Task: estimate the RPBE//rev-vdW-DF2 result for CNC(CH3)NC* → CH3CNC* + CN* on Ru(10-15) (remark: not checked against measurements).
Answer: reaction energy relative to isolated adsorbed species, without coadsorbate interactions -0.67 eV